| formula | case | functional | remark | segregation energy from a substitutional site in bulk Mo (negative if bound) (most stable site) [eV] |
|---|---|---|---|---|
| P at the Σ13 (431)[-111] symmetric tilt grain boundary in bcc Mo | 1 solute atom per 1.01 nm² | RPBE | the same calculation in r2SCAN missed its lab check | -1.38 |